Calculated properties

We ran r²SCAN+rVV10 with HSE06 band edges on orthorhombic magnesium heptaboride (010) with a cubic cesium chloride (110) overlayer and found that its valence offset (film less substrate) is -2.91 eV and its conduction offset (film less substrate) is 1.52 eV. We ran r²SCAN+rVV10 on orthorhombic copper diselenide (010) grown on cubic barium fluoride (111) (remark: this method failed a lab check: work of separation) and found that its work of separation is 0.270 J/m². When tetragonal dizirconium silicide (101) deposited on titanium dioxide (110) [P4_2/mnm] is calculated with r²SCAN+rVV10 with HSE06 band edges (remark: this method failed a lab check: a barrier's change between two metals on one substrate), the electron barrier is 0.386 eV and the hole barrier is 2.99 eV. When cubic ScPt3(100) grown on rhombohedral perovskite cesium germanium iodide (11-20), lattice match 2 is calculated with r²SCAN+rVV10 (remark: this method failed a lab check: work of separation), the work of separation is 1.37 J/m².